Simulation summary

formula  system  method  remark  mean bond length ⟨r⟩ of the stretching bonds [Å]
α-cristobalite SiO2(101) with 4.9 single silanols per nm²  band of the symmetric Ru-C stretch of CH bonded to two C and Ru (one mode per cell) at the reacting site after the step O-H* + RuCp2 → O-Ru(C5H5)* + CpH, 1.6 nm² cell  PBEsol  the product may have lower forms  2.102